Computed values

[r²SCAN with HSE06's shift] non-crystalline Sb39Se34Ge27 (remark: a learned potential made the glass; this method failed a lab check: Tauc gap, between like materials): theoretical Tauc bandgap E_g = 0.530 eV
[r²SCAN with HSE06's shift] non-crystalline Al2O3-SiO2 (molar ratio 85.2:14.8) (remark: a learned potential made the glass): theoretical Tauc bandgap E_g = 5.63 eV, n(633 nm) = 1.682
[r²SCAN with HSE06's shift] non-crystalline S59Te29Si12 (remark: a learned potential made the glass; this method failed a lab check: Tauc gap, between like materials): theoretical Tauc bandgap E_g = 0.983 eV
[r²SCAN with HSE06's shift] amorphous Si75Mg25 oxynitride with 27% N (remark: a learned potential made the glass): theoretical Tauc bandgap E_g = 5.66 eV, n(633 nm) = 1.683